HSE06 hybrid DFT run on tetragonal Mg₁₂In₃Bi (P4/mmm), neutral Va_Mg center (site 1 of 5), relative to the pure elements, supercell of 32 atoms (remark: doubtful: it includes the strain energy of another functional's geometry) finished: defect formation energy = 0.9 eV
DFT (PBEsol) run on monoclinic Rb₃KCu₂P₂ (Pm), neutral Va_Rb center (site 2 of 3), relative to the pure elements, supercell of 32 atoms finished: defect formation energy = 0.9 eV
MACE-MPA-0 (machine-learned potential) run on Ba3Sr3Ca8 (P-1), neutral Ca vacancy (next to 2 Ba, 6 Ca and 4 Sr), 28-atom cell, from the pure elements finished: defect formation energy = 0.9 eV
DFT (PBEsol) run on trigonal Mg₃RhAg₂ (P3̄m1), neutral Mg_Rh center, relative to the pure elements, supercell of 48 atoms finished: defect formation energy = 1.1 eV
DFT (PBEsol) run on monoclinic MgCdIn₄O₈ (C2/m), neutral Oᵢ center, relative to the pure elements, supercell of 28 atoms finished: defect formation energy = 1.4 eV
DFT (PBEsol) run on CaCuO2 (P4/mmm), neutral F interstitial, 32-atom cell, from the pure elements finished: defect formation energy = -1.3 eV
HSE06 hybrid DFT run on NbCuAl2 (P4/mmm), neutral N interstitial, 32-atom cell, from the pure elements (remark: doubtful: it includes the strain energy of another functional's geometry) finished: defect formation energy = 0.4 eV
GAM run on monoclinic rubidium hexatitanate (C2/m), neutral Va_Ti center (site 1 of 3), relative to the pure elements, supercell of 42 atoms (remark: doubtful: it includes the strain energy of another functional's geometry) finished: defect formation energy = 10.8 eV
DFT (PBEsol) run on monoclinic HfTiMo₂N₂ (Pm), neutral Hfᵢ center, relative to the pure elements, supercell of 24 atoms finished: defect formation energy = 7.2 eV
SevenNet-l3i5 (machine-learned potential) run on tetragonal MgHfRh₄Zn₂ (P4/mmm), neutral Va_Hf center, relative to the pure elements, supercell of 32 atoms finished: defect formation energy = 4.7 eV
MACE-MPA-0 (machine-learned potential) run on cubic NbCo₇ (Fm3̄m), neutral Va_Nb center, 32-site supercell, μ_Nb at the Nb-rich limit finished: defect formation energy = 1.8 eV
DFT-LDA run on monoclinic Sn₃Ge₄Si₅ (Pm), neutral Va_Si center (site 4 of 5), relative to the pure elements, supercell of 24 atoms (remark: doubtful: it includes the strain energy of another functional's geometry) finished: defect formation energy = 2.0 eV
r2SCAN+rVV10 run on Co2Ni3Cu2 (I4mm), neutral Cu vacancy (next to 8 Cu and 4 Ni), 35-atom cell, from the pure elements (remark: doubtful: it includes the strain energy of another functional's geometry) finished: defect formation energy = 1.5 eV
DFT (PBEsol) run on Zr3Ir2NiZn2Ga (Cm), neutral Ga-on-Ir antisite, 27-atom cell, from the pure elements finished: defect formation energy = 0.6 eV
PET-MAD-S 1.6 (machine-learned potential) run on monoclinic YAuBi₂ (C2/m), neutral Va_Bi center (12-fold site), relative to the pure elements, supercell of 32 atoms finished: defect formation energy = 0.3 eV
MACE-MPA-0 (machine-learned potential) run on tetragonal CdZnS₂ (P4̄m2), neutral Sᵢ center, relative to the pure elements, supercell of 32 atoms finished: defect formation energy = 1.7 eV